DFT results

- monoclinic ZrO2 (P21/c), Co on Zr's site: DFT-HSE06 (remark: less sure for a partly filled d or f shell; the carriers may be the host's own; a charge may not be stable; the host's gap may be too narrow; this method missed its lab check) transition level above valence band (+3/+2) 0.48 eV, transition level below conduction band (+3/+2) 4.78 eV
- zinc-blende GaP (F-43m), O on P's site, net spin 1 μB at charge 0 and 0 μB at charge -1: DFT-r2SCAN (remark: this method missed its lab check) transition level above valence band (0/-1) 1.21 eV, transition level below conduction band (0/-1) 0.64 eV
- Au on Mo's site in free-standing monolayer 2H-MoS2: r2SCAN+rVV10 with spin–orbit coupling (remark: its spin or shape changed in this method; such values missed their lab check) transition level above valence band (+2/+1) -0.67 eV, transition level below conduction band (+2/+1) 2.40 eV, transition level relative to the vacuum level (+2/+1) -6.80 eV, transition level above valence band (+1/0) 0.37 eV, transition level below conduction band (+1/0) 1.36 eV, transition level relative to the vacuum level (+1/0) -5.75 eV
- cuprite red copper oxide, carbon substituting for copper: r2SCAN with HSE06 band edges + a hydrogenic model with r2SCAN's band mass (remark: spin-orbit coupling matters here, and is left out) transition level above valence band (+1/0) 1.88 eV, transition level below conduction band (+1/0) 0.15 eV